Simulation summary

GFN1-xTB (tight binding) predicts that WSSe (R3m) has a volume of 17.7 Å³ per atom.
GGA-PBE gives ordered Mg0.25Cd0.5Hg0.25Se (Pmm2) (uniaxially strained by +1.5% along [010]) a volume of 29.4 Å³ per atom.